{"formula": "W2Ti2S3Se5", "sg": "P3m1", "xc": "vdW-DF-cx", "density of electronic states g(E) within roughly 0.4 eV on either side of the Fermi level [states/eV per atom]": 0.245}
{"formula": "Al4TaZr", "sg": "Imma", "xc": "PBE", "density of electronic states g(E) within roughly 0.4 eV on either side of the Fermi level [states/eV per atom]": 0.434}
{"formula": "Mo3Sn3C4Ge2", "sg": "P3m1", "xc": "rev-vdW-DF2", "remark": "doubtful: the average over energy may be far from the value at the Fermi level itself, and can even change the other way", "density of electronic states g(E) within roughly 0.4 eV on either side of the Fermi level [states/eV per atom]": 0.406}
{"formula": "AlZr3Hf3Ge", "sg": "R-3", "case": "using the Hf3Zr3AlSn cell parameters", "xc": "r2SCAN", "density of electronic states g(E) within roughly 0.4 eV on either side of the Fermi level [states/eV per atom]": 1.092}
{"formula": "Ti2ZrN3", "sg": "C2/m", "case": "(010)-plane biaxial strain: +1.2%", "xc": "PBEsol", "density of electronic states g(E) within roughly 0.4 eV on either side of the Fermi level [states/eV per atom]": 0.399, "strain energy per atom [meV/atom]": 4.864, "average of the two in-plane principal stresses (tension taken as positive) [GPa]": 6.436}
{"formula": "Ni3S4", "sg": "Fd-3m", "case": "-1.6% biaxial strain in the (001) plane", "xc": "WC", "density of electronic states g(E) within roughly 0.4 eV on either side of the Fermi level [states/eV per atom]": 0.561}
{"formula": "Ni6ZrSi6", "sg": "P6/mmm", "xc": "BLYP", "density of electronic states g(E) within roughly 0.4 eV on either side of the Fermi level [states/eV per atom]": 0.586}
{"formula": "Hf2TaBa3O9", "sg": "P4/mmm", "xc": "WC", "remark": "doubtful", "density of electronic states g(E) within roughly 0.4 eV on either side of the Fermi level [states/eV per atom]": 0.148}
{"formula": "In3Pd5", "sg": "Pbam", "case": "(010)-plane biaxial strain: +0.5%", "xc": "PBE", "density of electronic states g(E) within roughly 0.4 eV on either side of the Fermi level [states/eV per atom]": 0.348, "strain energy per atom [meV/atom]": 0.568, "average of the two in-plane principal stresses (tension taken as positive) [GPa]": 0.912}
{"formula": "Hf3Al4C6", "sg": "R-3m", "xc": "r2SCAN", "remark": "doubtful: the k-mesh, or the interpolation on it, may be too coarse", "density of electronic states g(E) within roughly 0.4 eV on either side of the Fermi level [states/eV per atom]": 0.129}
{"formula": "NiCoHfSi2", "sg": "Cccm", "xc": "PBEsol", "density of electronic states g(E) within roughly 0.4 eV on either side of the Fermi level [states/eV per atom]": 0.586}
{"formula": "Mo3NbSe8", "sg": "Imm2", "xc": "PBE+D3(BJ)", "remark": "doubtful", "density of electronic states g(E) within roughly 0.4 eV on either side of the Fermi level [states/eV per atom]": 0.279}